First-principles data

* MgCdZnSe3 in P63mc, (10-10) surface, 10.8 Å film: DFT (r2SCAN) E$_{surf}$ 0.37 J/m2
* Ga$_2$Pd$_3$Mg$_3$ (001) in Cmcm, orthorhombic, slab thickness = 19.6 Å: DFT (r2SCAN) average nearest-neighbor distance ⟨d$_{NN}$⟩ 2.578 angstrom, height difference between the highest and lowest nuclei in the film 17.87 angstrom, closest atom–atom distance 2.490 angstrom